{"formula": "zinc-blende ZnSe", "sg": "F-43m", "case": "Ge on Zn's site, neutral", "xc": "DFT (r2SCAN)", "distance of the germanium atom from its nominal lattice position [Å]": 0.00}